## CoSi2/Si(001) contact with the sevenfold interface structure and Sb dopant atoms on interfacial Si sites, 1.69×10¹⁴ per cm²
HSE results
remark: a nearly equal site gives another shift; the contact is strongly strained; an idealized interface; the same calculation in r2SCAN failed its lab check
site energy w.r.t. the main interface site (substitutional, bulk-like Si): 0.90 eV
substitutional impurity energy in the third atomic plane of silicon, referenced to the principal interface site: 0.16 eV
E_rel (Si site, CoSi2 atomic layer 2, main interface site = 0): 0.00 eV
dopant energy on the Si sublattice deep inside CoSi2, relative to the primary interface site: 1.04 eV

## N_Ge or N_Si at the SiO2/Si0.5Ge0.5(001) interface, 1.62×10¹⁴ per cm²
r²SCAN results
remark: another sort of site lies lower; energies inside the oxide are probably several eV too high; a lone dopant may differ; an idealized interface; this method failed its lab check
ΔE (interstitial in Si0.5Ge0.5 interior minus main interface site): 0.79 eV
dopant energy on the Ge sublattice deep inside Si0.5Ge0.5, relative to the primary interface site: 1.53 eV
E(Ge site, 6th atomic layer of Si0.5Ge0.5) − E(main interface site): 1.46 eV
site energy for Si-site substitution in the third atomic plane of Si0.5Ge0.5 (referenced to the main interfacial site): 1.34 eV
E_rel (Si site, Si0.5Ge0.5 atomic layer 2, main interface site = 0): 0.26 eV
E_rel (Ge site, Si0.5Ge0.5 atomic layer 2, main interface site = 0): 0.00 eV

## Ga in place of Si at the interface of SiO2 on Si(111), graded model, 1.95×10¹⁴ per cm²
HSE results
remark: energies inside the insulator are largely the cost of charging the slab; an idealized interface; this method failed its lab check
site energy w.r.t. the main interface site (substitutional, bulk-like Si): 0.06 eV
substitutional impurity energy in the third atomic plane of silicon, referenced to the principal interface site: 0.00 eV

## In_Ge or In_Si at the Ge/Si0.25Ge0.75(001) heterointerface, 1.59×10¹⁴ per cm²
r²SCAN results
remark: the alloy is an ordered stand-in
dopant energy on the Ge sublattice deep inside Si0.25Ge0.75, relative to the primary interface site: 0.13 eV
dopant energy on the Si sublattice deep inside Si0.25Ge0.75, relative to the primary interface site: 0.11 eV
E(Si site, 6th atomic layer of Si0.25Ge0.75) − E(main interface site): 0.11 eV
site energy for Ge-site substitution in the third atomic plane of Si0.25Ge0.75 (referenced to the main interfacial site): 0.14 eV
E_rel (Ge site, Si0.25Ge0.75 atomic layer 2, main interface site = 0): 0.12 eV
energy with respect to the main interfacial site when replacing germanium in the first atomic layer of Si0.25Ge0.75: 0.09 eV

## B-for-Si substitution at the rough interface of SiO2 with (001)-oriented Si, 1.69×10¹⁴ per cm²
r²SCAN results
remark: a nearly equal site gives another shift; energies inside the insulator are largely the cost of charging the slab; an idealized interface; this method failed its lab check
ΔE (interstitial in SiO2 interior minus main interface site): 2.86 eV
dopant energy on the O sublattice deep inside SiO2, relative to the primary interface site: 2.81 eV

## S in place of As at the interface of In0.5Al0.5As on In0.5Ga0.5As(001), 1.44×10¹⁴ per cm²
HSE results
dopant energy on the As sublattice deep inside In0.5Ga0.5As, relative to the primary interface site: -0.02 eV
energy with respect to the main interfacial site when replacing arsenic in the first atomic layer of In0.5Ga0.5As: 0.00 eV
E_rel (As site, In0.5Al0.5As atomic layer 2, main interface site = 0): -0.01 eV
dopant energy on the As sublattice deep inside In0.5Al0.5As, relative to the primary interface site: 0.04 eV

## Zn_Ga or Zn_In at the In0.5Ga0.5As/InP(001) interface, 1.43×10¹⁴ per cm²
HSE results
dopant energy on the In sublattice deep inside InP, relative to the primary interface site: 0.25 eV
energy with respect to the main interfacial site when replacing indium in the first atomic layer of InP: 0.06 eV
E_rel (Ga site, In0.5Ga0.5As atomic layer 2, main interface site = 0): 0.00 eV
dopant energy on the Ga sublattice deep inside In0.5Ga0.5As, relative to the primary interface site: -0.04 eV

## substitutional B on the Ge/Si site at the PtSi(110)/Si0.5Ge0.5(111) interface, 1.25×10¹⁴ per cm²
HSE results
remark: an idealized interface; the same calculation in r2SCAN failed its lab check
dopant energy on the Si sublattice deep inside Si0.5Ge0.5, relative to the primary interface site: 0.66 eV
site energy for Ge-site substitution in the third atomic plane of Si0.5Ge0.5 (referenced to the main interfacial site): 0.44 eV
energy with respect to the main interfacial site when replacing silicon in the first atomic layer of PtSi: 0.00 eV
dopant energy on the Si sublattice deep inside PtSi, relative to the primary interface site: 1.02 eV